First-principles data

DFT-PBE predicts that CoNi2Cu2 in R3m, rhombohedral (+1% biaxial strain in the (0001) plane, other dimensions held) has a magnetization M of 0.52 μB/atom.
rev-vdW-DF2 predicts that MoVSe4 in P-6m2, hexagonal (on the lattice of MoVS4) has a magnetization M of 0.08 μB/atom.